Simulation summary

compound & case & theory & remark & minimum Si–O bond length [Å] & length of the longest silicon–oxygen bond [Å] & r(Si_surf–O_ads) [Å] \\
\hline
α-cristobalite SiO2(101) with 4.9 Si-H per nm² & surface Si atom (bonded to 3 O, and to O of the adsorbate; 0.5 Å below the adsorbate-free surface's top heavy atom) beside reacted atomic O (turned into OH (with H from the slab, on Si)), adsorbed at a surface density of 0.61 × 10¹⁴ per cm² & r2SCAN+rVV10 & other products may be lower & 1.61 & 1.62 & 1.62 \\